{"compound": "InCoTi", "space_group": "Cmcm, No. 63", "method": "DFT-r2SCAN", "magnetization M [μ_B/atom]": 0.0}